- CsCO3 in R-3c, (11-20) surface, 11.9 Å film: BEEF-vdW electron work function 6.21 eV
- Ti2Ta2Zn in Fmmm, (010) surface, 8.7 Å film: PBEsol electron work function 4.47 eV
- NiHfP(010) slab in Pnma, #62, 7.3-Å-thick slab: PBEsol electron work function 4.17 eV
- SnInY(112̄0) slab in P3m1, #156, 4.6-Å-thick slab: TASK electron work function 4.13 eV
- CrV₈(101) slab in I4/mmm, #139, 5.6-Å-thick slab: r2SCAN electron work function 3.78 eV
- Co₈N(111) slab in Fm3̄m, #225, 8.2-Å-thick slab: r2SCAN electron work function 5.16 eV
- Ta3NbV in C2/m, (010) surface, 6.8 Å film: r2SCAN electron work function 4.77 eV
- NbTiCN(110) slab in I4₁md, #109, 9.2-Å-thick slab: PBEsol electron work function 3.54 eV
- Mo₆Ti(010) slab in Fmmm, #69, 11.1-Å-thick slab: N12 electron work function 4.24 eV
- Ti3Mo2, (0001) film, about 9 Å thick ({111} on the underlying cubic axes): PBEsol electron work function 3.77 eV
- Heusler ScPd2Al in Fm-3m, (110) surface, 4.5 Å film: HSE06 electron work function 3.57 eV
- Ca4AlSn3 in I4/mcm, (101) surface, 5.3 Å film: PBEsol electron work function 2.90 eV
- Sn₂NiAuBa, (100) thin film, roughly 9 angstroms thick, using the ordered phase's crystallographic axes, outermost tin atoms replaced by silicon: HSE12s electron work function 3.76 eV
- VTi₂Hf₂Se₁₀, As atom occupying a Se lattice site (next to 1 Hf and 2 Ti) in a sheet, 5% As doping: rMS-RPBEl (remark: doubtful) electron work function 5.25 eV
- In₃Ir₂Sc₃, (101̄0) thin film, roughly 13 angstroms thick, using the ordered phase's crystallographic axes, outermost scandium atoms replaced by hafnium: mBEEF electron work function 3.97 eV
- In₃Ru, (100) thin film, with a thickness of about 7 Å: HSE06 (remark: doubtful: this k-mesh is coarse for a metal) electron work function 3.98 eV